Calculated properties

| crystal | system | theory | remark | segregation energy at the most stable site, relative to a substitutional site in bulk Ru (negative = favorable segregation) [eV] |
|---|---|---|---|---|
| hcp Ru (10$\bar{1}$2)[1$\bar{2}$10] symmetric tilt grain boundary containing Nb | one solute atom per 0.69 nm² | r2SCAN | this method missed its lab check | -0.59 |